MACE-MPA-0 (machine-learned potential) run on Bi₂GaZr₃Hf₃ (space group P6̄2m) finished: B_0 = 104 GPa